DFT results

* bixbyite In2O3 (space group Ia-3), Mo on In's site, charge +1, spin 1, on the In site with 6 O at a mean 2.19 Å, about C2 symmetry, nucleus: Mo with 6 O at 2.01 to 2.16 Å, part of the defect and with the most spin: hybrid DFT (HSE06) (remark: transition-metal guests' couplings missed their lab check; the orbital term is left out, and may be large) ⁹⁵Mo principal hyperfine coupling constant of smallest magnitude 65.6 MHz, principal value of A(⁹⁵Mo) second largest in magnitude 89.2 MHz, ⁹⁵Mo principal hyperfine coupling constant of largest magnitude 100 MHz, core contribution to the Fermi contact term of ⁹⁵Mo 18.0 MHz